Simulation summary

| crystal | space group | case | theory | remark | theoretical band-gap energy [eV] |
|---|---|---|---|---|---|
| IrRh2Pt12 | I4/m | pressure: 10 GPa | vdW-DF3-opt2 | - | 0.00 |
| CuTaVO6 | P-1 | P-1 configuration, 67% heteroatomic pairs | DFT (r2SCAN) | not the ground state | 0.92 |